Computed values

Compound & Case & Theory & Remark & Result \\
\hline
attack of OH⁻ in water that breaks the Si-Si dimer bond (SiH-Si) of a nine-atom Si(100) cage capped with H (a silicon cluster model) & extra explicit waters: 3, etchant: 1 M, mechanism: associative & ωB97M-V/C-PCM//B3LYP-D4 & this method missed its lab check & Gibbs energy of the reactant complex relative to the separated reactants (25 °C) 39.9 kJ/mol; Gibbs energy of the first transition state relative to the separated reactants (Si-O forms, 25 °C) 42.8 kJ/mol; Gibbs energy of the first intermediate relative to the separated reactants (adduct, 25 °C) 22.8 kJ/mol; Gibbs energy of the second transition state relative to the separated reactants (Si-Si breaks, 25 °C) 40.9 kJ/mol; Gibbs energy of the second intermediate relative to the separated reactants (with the bond broken and a new group on the center, 25 °C) -3.0 kJ/mol; Gibbs energy of the third transition state relative to the separated reactants (H transfer, 25 °C) 11.9 kJ/mol \\
aqueous cleavage of the Si-O bond of Si(OSi(OH)3)2(OH)-OSi(OH)3 (a cluster model of SiO2) by HF with H3O⁺ & explicit solvation by 3 extra waters, 1 molar etchant in preassociated form, associative channel & ωB97M-V/C-PCM//B3LYP-D4 & this method missed its lab check & Gibbs energy of the reactant complex relative to the separated reactants (25 °C) 32.7 kJ/mol; Gibbs energy of the first transition state relative to the separated reactants (Si-F forms and H transfer, 25 °C) 61.0 kJ/mol; Gibbs energy of the intermediate relative to the separated reactants (adduct, 25 °C) 48.5 kJ/mol; Gibbs energy of the second transition state relative to the separated reactants (Si-O breaks and H transfer, 25 °C) 69.7 kJ/mol; Gibbs energy of the product complex relative to the separated reactants (25 °C) 15.6 kJ/mol \\
the aqueous cleavage of the Ge-N bond of Ge(OH)3-NHGeH3 (a cluster model of germanium oxynitride) by H3PO4 & 3 further explicit waters, etchant at 1 mol/L, associative path & PBE0-D3(BJ)/SMD//B3LYP-D4 & this method missed its lab check & Gibbs energy of the reactant complex relative to the separated reactants (25 °C) -12.8 kJ/mol; Gibbs energy of the first transition state relative to the separated reactants (Ge-O forms, 25 °C) 1.3 kJ/mol; Gibbs energy of the intermediate relative to the separated reactants (adduct, 25 °C) -27.6 kJ/mol; Gibbs energy of the second transition state relative to the separated reactants (Ge-N breaks, 25 °C) 13.3 kJ/mol; Gibbs energy of the product complex relative to the separated reactants (25 °C) -43.4 kJ/mol \\
SiH(GeH₃)₂-SiH₃/HF₂⁻ etch reaction (SiGe cluster model, Si-Si bond breaking, aqueous) & extra explicit waters: 3, etchant: 1 M, mechanism: associative & r²SCAN-D4/SMD//B3LYP-D4 & this method missed its lab check & Gibbs energy of the reactant complex relative to the separated reactants (25 °C) 27.4 kJ/mol; Gibbs energy of the first transition state relative to the separated reactants (Si-F forms and 2 H transfers, 25 °C) 67.5 kJ/mol; Gibbs energy of the first intermediate relative to the separated reactants (adduct, 25 °C) 58.3 kJ/mol; Gibbs energy of the second intermediate relative to the separated reactants (with the bond broken and a new group on the center, 25 °C) 113.9 kJ/mol; Gibbs energy of the third transition state relative to the separated reactants (2 H transfers, 25 °C) 114.0 kJ/mol; Gibbs energy of the product complex relative to the separated reactants (25 °C) -34.0 kJ/mol \\
the aqueous cleavage of the Si-N bond of Si(NH2)3-N(SiH3)2 (a cluster model of silicon nitride) by water (helped by F⁻) & 3 further explicit waters, etchant at 1 mol/L, associative path & r²SCAN-D4/SMD//B3LYP-D4 & this method missed its lab check & Gibbs energy of the reactant complex relative to the separated reactants (25 °C) 16.5 kJ/mol; Gibbs energy of the first transition state relative to the separated reactants (Si-O forms and 2 H transfers, 25 °C) 74.4 kJ/mol; Gibbs energy of the intermediate relative to the separated reactants (adduct, 25 °C) -0.2 kJ/mol; Gibbs energy of the second transition state relative to the separated reactants (Si-N breaks and 2 H transfers, 25 °C) 74.7 kJ/mol; Gibbs energy of the product complex relative to the separated reactants (25 °C) -32.1 kJ/mol \\
oxidation of GeH₂(SiH₃)–SiH₃ (SiGe model cluster) at the Ge–Si bond by CH3COOOH(aq) & one-step oxidation, [etchant] = 1 M, 3 extra explicit H2O & ωB97M-V/SMD//B3LYP-D4 & this method missed its lab check & Gibbs energy of the reactant complex relative to the separated reactants (25 °C) 23.0 kJ/mol; Gibbs energy of the transition state relative to the separated reactants (Ge-O forms, Si-O forms, Ge-Si breaks, O-O breaks and 2 H transfers, 25 °C) 112.9 kJ/mol; Gibbs energy of the product complex relative to the separated reactants (25 °C) -400.9 kJ/mol \\
splitting by F⁻, with water as the solvent, of the Zr–N bond in the Zr(OH)₃-NHZr(OH)₃ cluster used to model the oxidised surface of a nitride of zirconium & with 3 extra explicit water molecules and 1 M etchant, route where the new group first attaches to the metal & r²SCAN-D4/SMD//B3LYP-D4 & this method missed its lab check; includes the metal's uptake of water; the metal may hold too few waters; forms with a further bridge, which can be much lower, were left out & Gibbs energy of the reactant complex relative to the separated reactants (25 °C) -121.5 kJ/mol; Gibbs energy of the first transition state relative to the separated reactants (Zr-F forms, 25 °C) -104.5 kJ/mol; Gibbs energy of the intermediate relative to the separated reactants (with the bond whole and a new group other than water on the metal, 25 °C) -161.0 kJ/mol; Gibbs energy of the second transition state relative to the separated reactants (Zr-N breaks, 25 °C) -110.3 kJ/mol; Gibbs energy of the product complex relative to the separated reactants (25 °C) -196.6 kJ/mol \\
Si–Si bond cleavage by aqueous OH⁻ at the (100)-like SiF₂-Si edge site of the H-terminated Si10 cage cluster & extra explicit waters: 3, etchant: 1 M, mechanism: associative & r²SCAN-D4/SMD//B3LYP-D4 & this method missed its lab check & Gibbs energy of the reactant complex relative to the separated reactants (25 °C) 32.9 kJ/mol; Gibbs energy of the first intermediate relative to the separated reactants (adduct, 25 °C) -45.9 kJ/mol; Gibbs energy of the second intermediate relative to the separated reactants (with the bond broken and a new group on the center, 25 °C) -40.5 kJ/mol; Gibbs energy of the third transition state relative to the separated reactants (H transfer, 25 °C) -40.8 kJ/mol; Gibbs energy of the product complex relative to the separated reactants (25 °C) -139.7 kJ/mol \\
reaction of the F⁻ anion with SiH₂(OH)–Ge(SiH₃)₃ (model compound for SiGe) that cleaves the Si–Ge linkage in water & extra explicit waters: 3, etchant: 1 M, mechanism: associative & ωB97M-V/C-PCM//B3LYP-D4 & this method missed its lab check & Gibbs energy of the reactant complex relative to the separated reactants (25 °C) 19.2 kJ/mol; Gibbs energy of the first transition state relative to the separated reactants (Si-F forms, 25 °C) 36.2 kJ/mol; Gibbs energy of the first intermediate relative to the separated reactants (adduct, 25 °C) 11.8 kJ/mol; Gibbs energy of the second transition state relative to the separated reactants (Si-Ge breaks, 25 °C) 45.1 kJ/mol; Gibbs energy of the second intermediate relative to the separated reactants (with the bond broken and a new group on the center, 25 °C) -17.8 kJ/mol; Gibbs energy of the third transition state relative to the separated reactants (H transfer, 25 °C) 9.1 kJ/mol \\
aqueous In–Sb oxidation reaction between Br₂ and the In(OH)₂(H₂O)–SbH₂ molecular cluster model of InSb & 3 further explicit waters, etchant at 1 mol/L & ωB97M-V/SMD//B3LYP-D4 & this method missed its lab check; includes the metal's uptake of water; the metal may hold too few waters & Gibbs energy of the reactant complex relative to the separated reactants (25 °C) 27.2 kJ/mol; Gibbs energy of the product complex relative to the separated reactants (25 °C) -276.1 kJ/mol \\
aqueous oxidation of the Si-Si bond of SiH2-SiH2 in the ring SiH2(SiH2)5 (a cluster model of amorphous silicon) by HO2⁻ & 1 M etchant, +3 explicit H2O, multi-step oxidation & ωB97M-V/C-PCM//B3LYP-D4 & this method missed its lab check & Gibbs energy of the reactant complex relative to the separated reactants (25 °C) 24.5 kJ/mol; Gibbs energy of the first transition state relative to the separated reactants (Si-O forms, 25 °C) 29.9 kJ/mol; Gibbs energy of the intermediate relative to the separated reactants (adduct, 25 °C) 8.8 kJ/mol; Gibbs energy of the second transition state relative to the separated reactants (Si-O forms, Si-Si breaks, O-O breaks and H transfer, 25 °C) 42.4 kJ/mol; Gibbs energy of the product complex relative to the separated reactants (25 °C) -485.8 kJ/mol \\
the aqueous oxidation of the Si-H bond of Si(GeH3)F2-H (a cluster model of SiGe) by HO2⁻ & 3 further explicit waters, etchant at 1 mol/L, multistep oxidation & ωB97M-V/SMD//B3LYP-D4 & this method missed its lab check & Gibbs energy of the reactant complex relative to the separated reactants (25 °C) 14.5 kJ/mol; Gibbs energy of the intermediate relative to the separated reactants (adduct, 25 °C) -50.0 kJ/mol; Gibbs energy of the product complex relative to the separated reactants (25 °C) -501.2 kJ/mol \\
B–O bond scission via acidic hydrolysis with H₃O⁺(aq) in the B(OH)F–OSi(OH)₃ cluster model of borosilicate glass & extra explicit waters: 3, etchant: 1 M, mechanism: associative & ωB97M-V/C-PCM//B3LYP-D4 & this method missed its lab check; probably too high, as the hydronium must stay beside the bond & Gibbs energy of the reactant complex relative to the separated reactants (25 °C) 35.2 kJ/mol; Gibbs energy of the first transition state relative to the separated reactants (B-O forms, 25 °C) 54.1 kJ/mol; Gibbs energy of the first intermediate relative to the separated reactants (adduct, 25 °C) 40.9 kJ/mol; Gibbs energy of the second transition state relative to the separated reactants (2 H transfers, 25 °C) 64.0 kJ/mol; Gibbs energy of the second intermediate relative to the separated reactants (adduct, 25 °C) 54.1 kJ/mol; Gibbs energy of the third transition state relative to the separated reactants (B-O breaks, 25 °C) 65.3 kJ/mol \\
OH⁻ attack on a GeH₃-SiH₃ cluster representing SiGe with Ge–Si bond rupture in aqueous medium & with 3 extra water molecules treated explicitly, 1 mol L⁻¹ etchant, direct pathway involving no adduct & r²SCAN-D4/SMD//B3LYP-D4 & this method missed its lab check & Gibbs energy of the reactant complex relative to the separated reactants (25 °C) 30.5 kJ/mol; Gibbs energy of the first transition state relative to the separated reactants (Ge-O forms and Ge-Si breaks, 25 °C) 115.6 kJ/mol; Gibbs energy of the intermediate relative to the separated reactants (with the bond broken and a new group on the center, 25 °C) 102.1 kJ/mol; Gibbs energy of the second transition state relative to the separated reactants (H transfer, 25 °C) 98.0 kJ/mol; Gibbs energy of the product complex relative to the separated reactants (25 °C) 19.0 kJ/mol \\
OH⁻ attack on a Si(OH)₃-OSiH₃ cluster representing SiO₂ with Si–O bond rupture in aqueous medium & extra explicit waters: 3, etchant: 1 M, mechanism: associative & PBE0-D3(BJ)/SMD//B3LYP-D4 & this method missed its lab check & Gibbs energy of the reactant complex relative to the separated reactants (25 °C) -21.3 kJ/mol; Gibbs energy of the first transition state relative to the separated reactants (Si-O forms and H transfer, 25 °C) 42.7 kJ/mol; Gibbs energy of the intermediate relative to the separated reactants (adduct, 25 °C) 12.9 kJ/mol; Gibbs energy of the second transition state relative to the separated reactants (Si-O breaks, 25 °C) 32.5 kJ/mol; Gibbs energy of the product complex relative to the separated reactants (25 °C) -19.1 kJ/mol \\
SiH₂(OH)-Si(SiH₃)(GeH₃)₂/H2O etch reaction (SiGe cluster model, Si-Si bond breaking, aqueous) & direct mechanism in pure water, no adduct, 3 extra explicit H2O & r²SCAN-D4/SMD//B3LYP-D4 & this method missed its lab check & Gibbs energy of the reactant complex relative to the separated reactants (25 °C) 12.7 kJ/mol; Gibbs energy of the first transition state relative to the separated reactants (Si-O forms, Si-Si breaks and 2 H transfers, 25 °C) 72.3 kJ/mol; Gibbs energy of the intermediate relative to the separated reactants (with the bond broken and a new group on the center, 25 °C) 48.2 kJ/mol; Gibbs energy of the second transition state relative to the separated reactants (H transfer, 25 °C) 42.9 kJ/mol; Gibbs energy of the product complex relative to the separated reactants (25 °C) -66.2 kJ/mol \\
aqueous oxidation of the Si-H bond of Si-H at a corner of a ten-atom cage cut from silicon and capped with H, as on a (111) face (a cluster model of silicon) by H2O2 & 1 M etchant, +3 explicit H2O, multi-step oxidation & PBE0-D3(BJ)/SMD//B3LYP-D4 & this method missed its lab check & Gibbs energy of the reactant complex relative to the separated reactants (25 °C) 26.3 kJ/mol; Gibbs energy of the intermediate relative to the separated reactants (adduct, 25 °C) 100.5 kJ/mol; Gibbs energy of the second transition state relative to the separated reactants (H-O forms, Si-H breaks and O-O breaks, 25 °C) 132.9 kJ/mol; Gibbs energy of the product complex relative to the separated reactants (25 °C) -379.3 kJ/mol \\
Si–N bond-breaking reaction between HF and Si(NH₂)₃-N(SiH₃)₂ (silicon nitride in the cluster approximation) under aqueous conditions & extra explicit waters: 3, etchant: 1 M, mechanism: associative & ωB97M-V/C-PCM//B3LYP-D4 & this method missed its lab check & Gibbs energy of the reactant complex relative to the separated reactants (25 °C) 17.5 kJ/mol; Gibbs energy of the first transition state relative to the separated reactants (Si-F forms, 25 °C) 23.4 kJ/mol; Gibbs energy of the first intermediate relative to the separated reactants (adduct, 25 °C) -29.7 kJ/mol; Gibbs energy of the second transition state relative to the separated reactants (2 H transfers, 25 °C) 16.6 kJ/mol; Gibbs energy of the second intermediate relative to the separated reactants (adduct, 25 °C) 11.8 kJ/mol; Gibbs energy of the third transition state relative to the separated reactants (Si-O forms, 25 °C) 32.0 kJ/mol \\
aqueous cleavage of the Si-O bond of Si(OPO(OH)2)(OSiH3)2-OSiH3 (a cluster model of SiO2) by water (helped by H3PO4) & extra explicit waters: 3, etchant: 1 M, mechanism: associative & r²SCAN-D4/SMD//B3LYP-D4 & this method missed its lab check & Gibbs energy of the reactant complex relative to the separated reactants (25 °C) -16.9 kJ/mol; Gibbs energy of the first transition state relative to the separated reactants (Si-O forms, 25 °C) 32.6 kJ/mol; Gibbs energy of the first intermediate relative to the separated reactants (adduct, 25 °C) 30.8 kJ/mol; Gibbs energy of the second transition state relative to the separated reactants (2 H transfers, 25 °C) 25.1 kJ/mol; Gibbs energy of the second intermediate relative to the separated reactants (adduct, 25 °C) 21.7 kJ/mol; Gibbs energy of the third intermediate relative to the separated reactants (adduct, 25 °C) 31.4 kJ/mol \\
aqueous-phase Si–H scission of Si(OH)F₂-H by the OH⁻ ion & extra explicit waters: 3, etchant: 1 M, mechanism: associative & LC-ωPBE-D3(BJ)/SMD//B3LYP-D4 & this method missed its lab check & Gibbs energy of the reactant complex relative to the separated reactants (25 °C) -30.8 kJ/mol; Gibbs energy of the first transition state relative to the separated reactants (Si-O forms and 2 H transfers, 25 °C) 22.4 kJ/mol; Gibbs energy of the first intermediate relative to the separated reactants (adduct, 25 °C) -50.1 kJ/mol; Gibbs energy of the second transition state relative to the separated reactants (Si-H breaks, 25 °C) 25.2 kJ/mol; Gibbs energy of the second intermediate relative to the separated reactants (with the bond broken and a new group on the center, 25 °C) 10.3 kJ/mol; Gibbs energy of the third transition state relative to the separated reactants (2 H transfers, 25 °C) 15.0 kJ/mol \\
reaction of Ti(OH)₃-NHTi(OH)₃ (a model cluster for the oxidized titanium nitride surface) with H₂O₂ in water that breaks the Ti–N bond without O–O cleavage & with 3 extra explicit water molecules and 1 M etchant, route where the new group first attaches to the metal & ωB97M-V/SMD//B3LYP-D4 & this method missed its lab check; includes the metal's uptake of water; the metal may hold too few waters; forms with a further bridge, which can be much lower, were left out & Gibbs energy of the reactant complex relative to the separated reactants (25 °C) -7.9 kJ/mol; Gibbs energy of the first transition state relative to the separated reactants (Ti-O forms, 25 °C) 1.3 kJ/mol; Gibbs energy of the first intermediate relative to the separated reactants (with the bond whole and a new group other than water on the metal, 25 °C) -15.9 kJ/mol; Gibbs energy of the second transition state relative to the separated reactants (H transfer, 25 °C) 13.1 kJ/mol; Gibbs energy of the second intermediate relative to the separated reactants (with the bond whole and a new group other than water on the metal, 25 °C) -11.7 kJ/mol; Gibbs energy of the third intermediate relative to the separated reactants (with the bond whole and a new group other than water on the metal, 25 °C) -64.9 kJ/mol \\
hydrolysis of the Ti–N bond by liquid water in the Ti(OH)₃-NHTi(OH)₃ cluster model of an oxidized titanium nitride surface & model with 3 extra explicit waters, bond hydrolysis in pure water & PBE0-D3(BJ)/SMD//B3LYP-D4 & this method missed its lab check; includes the metal's uptake of water; the metal may hold too few waters; forms with a further bridge, which can be much lower, were left out & Gibbs energy of the reactant complex relative to the separated reactants (25 °C) -17.1 kJ/mol; Gibbs energy of the transition state relative to the separated reactants (Ti-N breaks, 25 °C) 0.7 kJ/mol; Gibbs energy of the product complex relative to the separated reactants (25 °C) -60.6 kJ/mol \\
aqueous-phase silicon–nitrogen bond hydrolysis assisted by H₃PO₄ in silicon nitride modeled as the Si(NH₂)₂(OH)-NH₂ cluster & extra explicit waters: 3, etchant: 1 M, mechanism: associative & r²SCAN-D4/SMD//B3LYP-D4 & this method missed its lab check & Gibbs energy of the reactant complex relative to the separated reactants (25 °C) -22.4 kJ/mol; Gibbs energy of the first transition state relative to the separated reactants (Si-O forms, 25 °C) -1.7 kJ/mol; Gibbs energy of the first intermediate relative to the separated reactants (adduct, 25 °C) -21.1 kJ/mol; Gibbs energy of the second intermediate relative to the separated reactants (adduct, 25 °C) -81.8 kJ/mol; Gibbs energy of the third transition state relative to the separated reactants (Si-N breaks, 25 °C) -46.7 kJ/mol; Gibbs energy of the product complex relative to the separated reactants (25 °C) -131.9 kJ/mol \\
the aqueous cleavage of the Si-Br bond of Si(SiH3)3-Br (a cluster model of silicon after a halogen's etch) by water (helped by F⁻) & 3 further explicit waters, etchant at 1 mol/L, associative path & PBE0-D3(BJ)/SMD//B3LYP-D4 & this method missed its lab check & Gibbs energy of the reactant complex relative to the separated reactants (25 °C) 32.9 kJ/mol; Gibbs energy of the intermediate relative to the separated reactants (adduct, 25 °C) 12.5 kJ/mol; Gibbs energy of the product complex relative to the separated reactants (25 °C) -27.3 kJ/mol \\
HF-mediated hydrolytic cleavage of the Si–Cl bond of SiCl₂(OH)-Cl in water & extra explicit waters: 3, etchant: 1 M, mechanism: associative & ωB97M-V/SMD//B3LYP-D4 & this method missed its lab check & Gibbs energy of the reactant complex relative to the separated reactants (25 °C) 27.0 kJ/mol; Gibbs energy of the first transition state relative to the separated reactants (Si-O forms and H transfer, 25 °C) 47.6 kJ/mol; Gibbs energy of the first intermediate relative to the separated reactants (adduct, 25 °C) 30.9 kJ/mol; Gibbs energy of the second transition state relative to the separated reactants (2 H transfers, 25 °C) 36.3 kJ/mol; Gibbs energy of the second intermediate relative to the separated reactants (adduct, 25 °C) 15.8 kJ/mol; Gibbs energy of the third transition state relative to the separated reactants (Si-Cl breaks and H transfer, 25 °C) 27.5 kJ/mol \\
HF₂⁻ attack on a SiF₃-OSiH₃ cluster representing SiO₂ with Si–O bond rupture in aqueous medium & extra explicit waters: 3, etchant: 1 M, mechanism: associative & LC-ωPBE-D3(BJ)/SMD//B3LYP-D4 & this method missed its lab check & Gibbs energy of the reactant complex relative to the separated reactants (25 °C) 30.7 kJ/mol; Gibbs energy of the first intermediate relative to the separated reactants (adduct, 25 °C) -16.5 kJ/mol; Gibbs energy of the second transition state relative to the separated reactants (Si-F forms and 2 H transfers, 25 °C) 6.8 kJ/mol; Gibbs energy of the second intermediate relative to the separated reactants (adduct, 25 °C) -24.5 kJ/mol; Gibbs energy of the third intermediate relative to the separated reactants (adduct, 25 °C) -33.2 kJ/mol; Gibbs energy of the fourth transition state relative to the separated reactants (Si-O breaks, 25 °C) -5.5 kJ/mol \\
the aqueous cleavage of the W-O bond of WO2(OH)-OWO2OH (a cluster model of WO3) by H2O2 (keeping its O-O bond) & 3 further explicit waters, etchant at 1 mol/L, a path on which the metal first binds the new group & r²SCAN-D4/SMD//B3LYP-D4 & this method missed its lab check; includes the metal's uptake of water; the metal may hold too few waters; forms with a further bridge, which can be much lower, were left out & Gibbs energy of the reactant complex relative to the separated reactants (25 °C) -37.8 kJ/mol; Gibbs energy of the first transition state relative to the separated reactants (W-O forms, 25 °C) -9.5 kJ/mol; Gibbs energy of the first intermediate relative to the separated reactants (with the bond whole and a new group other than water on the metal, 25 °C) -30.0 kJ/mol; Gibbs energy of the second transition state relative to the separated reactants (H transfer, 25 °C) 3.6 kJ/mol; Gibbs energy of the second intermediate relative to the separated reactants (with the bond whole and a new group other than water on the metal, 25 °C) -3.3 kJ/mol; Gibbs energy of the third transition state relative to the separated reactants (W-O breaks, 25 °C) 12.2 kJ/mol \\
the aqueous cleavage of the Si-Si bond of Si(OH)3-SiH3 (a cluster model of silicon) by F⁻ & no further explicit waters, etchant at 1 mol/L, associative path & DLPNO-CCSD(T)/CBS//B3LYP-D4 plus ωB97M-V/SMD solvation & this method missed its lab check; with so few waters the separated reactants lie too high, so the etchant seems too reactive & Gibbs energy of the reactant complex relative to the separated reactants (25 °C) -42.4 kJ/mol; Gibbs energy of the first transition state relative to the separated reactants (Si-F forms, 25 °C) -21.6 kJ/mol; Gibbs energy of the first intermediate relative to the separated reactants (adduct, 25 °C) -51.6 kJ/mol; Gibbs energy of the second transition state relative to the separated reactants (Si-Si breaks, 25 °C) -41.7 kJ/mol; Gibbs energy of the second intermediate relative to the separated reactants (with the bond broken and a new group on the center, 25 °C) -55.9 kJ/mol; Gibbs energy of the third transition state relative to the separated reactants (H transfer, 25 °C) -53.0 kJ/mol \\
the aqueous cleavage of the Si-N bond of Si(OSiH3)2(OH)-NHSiH3 (a cluster model of silicon oxynitride) by OH⁻ & 3 further explicit waters, etchant at 1 mol/L, associative path & PBE0-D3(BJ)/SMD//B3LYP-D4 & this method missed its lab check & Gibbs energy of the reactant complex relative to the separated reactants (25 °C) -8.5 kJ/mol; Gibbs energy of the first transition state relative to the separated reactants (Si-O forms and H transfer, 25 °C) 42.1 kJ/mol; Gibbs energy of the first intermediate relative to the separated reactants (adduct, 25 °C) 6.3 kJ/mol; Gibbs energy of the second transition state relative to the separated reactants (H transfer, 25 °C) 38.9 kJ/mol; Gibbs energy of the second intermediate relative to the separated reactants (adduct, 25 °C) 33.9 kJ/mol; Gibbs energy of the product complex relative to the separated reactants (25 °C) -43.3 kJ/mol \\
aqueous cleavage of the Si-N bond of SiF3-N(SiH3)2 (a cluster model of silicon nitride) by water (helped by NH4⁺) & extra explicit waters: 3, etchant: 1 M, mechanism: associative & PBE0-D3(BJ)/SMD//B3LYP-D4 & this method missed its lab check & Gibbs energy of the reactant complex relative to the separated reactants (25 °C) 33.0 kJ/mol; Gibbs energy of the first transition state relative to the separated reactants (Si-O forms, 25 °C) 43.8 kJ/mol; Gibbs energy of the first intermediate relative to the separated reactants (adduct, 25 °C) 15.9 kJ/mol; Gibbs energy of the second intermediate relative to the separated reactants (adduct, 25 °C) 14.5 kJ/mol; Gibbs energy of the third transition state relative to the separated reactants (H transfer, 25 °C) 36.4 kJ/mol; Gibbs energy of the third intermediate relative to the separated reactants (adduct, 25 °C) 18.8 kJ/mol \\
the aqueous oxidation of the Si-Si bond of Si(SiH3)(NH2)(OH)-SiH3 (a cluster model of silicon with nitrogen) by HO2⁻ & 3 further explicit waters, etchant at 1 mol/L, multistep oxidation & LC-ωPBE-D3(BJ)/SMD//B3LYP-D4 & this method missed its lab check & Gibbs energy of the reactant complex relative to the separated reactants (25 °C) -3.5 kJ/mol; Gibbs energy of the first transition state relative to the separated reactants (Si-O forms, 25 °C) 27.2 kJ/mol; Gibbs energy of the intermediate relative to the separated reactants (adduct, 25 °C) 9.9 kJ/mol; Gibbs energy of the second transition state relative to the separated reactants (Si-O forms, Si-Si breaks, O-O breaks and H transfer, 25 °C) 40.9 kJ/mol; Gibbs energy of the product complex relative to the separated reactants (25 °C) -539.3 kJ/mol \\
aqueous reaction Si(CH₃)₂(OH)-OSiH₃ + H2O (Si–O cleavage, low-k organosilicate cluster model) & 3 additional explicit water molecules, pure water, associative mechanism & r²SCAN-D4/SMD//B3LYP-D4 & this method missed its lab check & Gibbs energy of the reactant complex relative to the separated reactants (25 °C) 13.0 kJ/mol; Gibbs energy of the intermediate relative to the separated reactants (adduct, 25 °C) 114.7 kJ/mol; Gibbs energy of the product complex relative to the separated reactants (25 °C) 22.4 kJ/mol \\